{"compound": "H-terminated Ge(110) (one H per top Ge atom) with 0.7 HCl per nm² adsorbed", "system": "1.36 nm² cell", "method": "r2SCAN+rVV10", "remark": "a rebuilt layer, which a real surface needn't reach; from a provisional projection", "average Cl–Ge ICOHP of added Cl bonded to 1 Ge [eV]": -5.71, "⟨ICOBI⟩(Cl–Ge), added Cl, CN_Ge = 1": 0.81}